InCuAu$_{4}$ [C2/m, No. 12] by GGA-PBEsol → ΔH$_{f}$ -0.07 eV per atom
TaCsOI$_{3}$Br [P1, No. 1] by r²SCAN+D3(BJ) → ΔH$_{f}$ -1.68 eV per atom
BaHfIrAl [F-43m] by PET-OMat-S (machine-learned potential) → ΔH$_{f}$ 0.17 eV per atom
PdSi$_{2}$ [Pnnm, No. 58] by r²SCAN → ΔH$_{f}$ -0.18 eV per atom
InNbZr [I4mm, No. 107] by GGA-PBEsol → ΔH$_{f}$ -0.08 eV per atom
α-cristobalite SiO2 [P41212] by TM → ΔH$_{f}$ -2.84 eV per atom; vs expt.: formation enthalpy = -907.6 kJ/mol (α-cristobalite, 298.15 K)
AlSc$_{5}$N$_{6}$ [Cmmm, No. 65] by HSE → ΔH$_{f}$ -1.90 eV per atom
Sc$_{2}$Zn$_{3}$O$_{6}$ [R3m, No. 160] by DFT-LDA (remark: doubtful: it includes the strain energy of another functional's geometry) → ΔH$_{f}$ -2.65 eV per atom
ordered Na$_{0.5}$Rb$_{0.5}$BiSe$_{2}$ [C2, No. 5] by r²SCAN+D3(BJ)-ATM (remark: doubtful: it includes the strain energy of another functional's geometry) → ΔH$_{f}$ -0.80 eV per atom
VMoCr2N4 [P3m1] by DFT-LDA → ΔH$_{f}$ -1.03 eV per atom
ordered MoS$_{0.25}$Te$_{1.75}$ [P3m1, No. 156] by BEEF-vdW → ΔH$_{f}$ -0.29 eV per atom
InGaSe2 [Pmn21] by N12 (remark: doubtful: it relaxed to a cell whose proportions differ from the given one's by over 8%) → ΔH$_{f}$ -0.41 eV per atom
Rb5AuO2Te [P4/mmm] by SevenNet-l3i5 (machine-learned potential) → ΔH$_{f}$ -1.05 eV per atom
SnCsTe$_{2}$S [P1, No. 1] by DFT-LDA → ΔH$_{f}$ -0.64 eV per atom
ordered Sc$_{0.2}$In$_{0.6}$Al$_{0.2}$N [R3m, No. 160] by PET-MAD-S 1.6 (machine-learned potential) → ΔH$_{f}$ -0.69 eV per atom
HfNi2Si2 [I4/mmm] by DFT-LDA (remark: doubtful: it includes the strain energy of another functional's geometry) → ΔH$_{f}$ -0.83 eV per atom